DFT results

| formula | case | functional | remark | result |
|---|---|---|---|---|
| wurtzite CoO(0001) with 5.7 bridging OH per nm² (a model of native cobalt oxide) | reaction C2H5O* → C2H4 + OH* at a full inhibitor layer of ethanol (bound by EtOH + OH* → C2H5O* + H2O; 5.7 per nm²), simulation cell cross-section 1.40 nm² | rev-vdW-DF2//r2SCAN+rVV10 | r2SCAN+rVV10 missed its lab check on layers' densities and losses; the reference surface relaxed to a lower form; this method nearly closes the oxide's gap | largest barrier from a minimum on the path itself 2.00 eV; desorption energy of the gaseous product 0.70 eV |
| clean Mo(110) | reaction C8H18O3P* + H2 → OctPO3H2 + H* at a full inhibitor layer of octylphosphonic acid (bound by OctPO3H2 → PC8H18O3* + ½ H2; 5.9 per nm²), simulation cell cross-section 1.54 nm² | optB88-vdW//r2SCAN+rVV10 | r2SCAN+rVV10 missed its lab check on layers' densities and losses; other bonds change too | largest barrier from a minimum on the path itself 0.95 eV; reaction energy (from the separated reactants to the separated products) 1.80 eV; desorption energy of the gaseous product 0.56 eV |
| bare cubic TaN(100), distorted | reaction MoO2(acac)2 → C10H13MoO6* + H* (by C-H scission, on the surface's metal atoms; MoO2(acac)2 = bis(acetylacetonato)dioxomolybdenum), simulation cell cross-section 1.54 nm² | r2SCAN+rVV10 | this method missed its lab check on barriers; crowded by its periodic images; its electronic state is in doubt; other bonds change too; the ideal slab's distortion is peculiar to this cell | largest barrier from a minimum on the path itself 0.75 eV |